Calculated properties

Within PET-OMAD-S+D3(BJ) (machine-learned potential), a neutral N vacancy (site 4 of 6) in In2GaN3 in Pm (24-atom cell, from the pure elements) is found to have a formation energy of 1.8 eV.
Within GGA-PBEsol, the V$_{\mathrm{C}}$[0] defect in rhombohedral Zr$_{3}$CN in R3c (30-atom cell, from the pure elements) is found to have a formation energy of 1.7 eV.
Within rSCAN, the V$_{\mathrm{Ti}}$[0] defect in orthorhombic TiTaAl$_{6}$ in Cmmm (32-atom cell, from the pure elements) (remark: doubtful: it includes the strain energy of another functional's geometry) is found to have a formation energy of 2.4 eV.
Within AM05, the V$_{\mathrm{W}}$[0] defect (site 2 of 2) in monoclinic ordered W$_{0.75}$Mo$_{0.25}$Si$_{2}$ in P2/m (24-atom cell, from the pure elements) (remark: doubtful: it includes the strain energy of another functional's geometry) is found to have a formation energy of 3.5 eV.